DFT results

NiMn$_3$Sb$_3$ (Pnma) was studied in r²SCAN, where its net magnetic moment equals 1.58 μB per atom.
Zn$_2$Pt$_2$LaBa$_2$NaC$_{12}$ (P$\bar{3}$m1) was studied in r2SCAN+rVV10, where its density equals 6.14 g/cm³, its energy above competing phases equals 24 meV/atom, its cohesive energy equals 6.20 eV/atom and its states at Fermi level equals 0.25 per eV per atom.
Within r²SCAN, Zr$_2$LuRbO$_6$ (R$\bar{3}$) is found to have a formation energy of -3.38 eV per atom.
G-phase Pd$_{16}$Zr$_6$Si$_7$ was studied in r²SCAN, where its volume equals 15.6 Å³ per atom.
Within RPBE against the same mixture relaxed again, Hf5Ti2N8 (Immm) (compare: mixture) is found to have an energy in RPBE above the mixture of its competing phases of 20 meV per atom.
Within an optimally tuned hybrid (PBE-based, with a spin-orbit correction), HfAs$_2$O$_7$ (P2$_1$) is found to have a calculated excess of the least direct gap over the band gap, by the optimally tuned hybrid of 0.00 eV.
La4CuAl3O12 (R-3c) was studied in r²SCAN, where its bulk modulus equals 193 GPa.
Within r²SCAN, AuPt$_4$Fe$_5$ (P4/m) is found to have a bulk modulus of 205 GPa.
Within r²SCAN, MgB$_2$N$_2$ (R$\bar{3}$m) is found to have a density of 3.40 g/cm³, an energy above competing phases of 409 meV/atom and a cohesive energy of 5.43 eV/atom.
OsY (Pm$\bar{3}$m) was studied in r²SCAN, where its density equals 11.77 g/cm³, its cohesive energy equals 6.12 eV/atom and its states at Fermi level equals 1.059 per eV per atom.
Sm2HfN3 (C2/m) was studied in r²SCAN, where its shear modulus equals 134 GPa and its Young's modulus equals 326 GPa.
Zn$_2$Tl$_3$KB$_4$O$_{10}$ (P$\bar{1}$) was studied in r²SCAN, where its shear modulus equals 7 GPa and its Young's modulus equals 20 GPa.